NaK2I3 (space group I4/mmm, #139) by PET-MAD-S 1.6 (machine-learned potential) → ΔH_f -1.74 eV atom⁻¹
Sn2Si5C (space group Cmm2) by r²SCAN → ΔH_f 0.35 eV atom⁻¹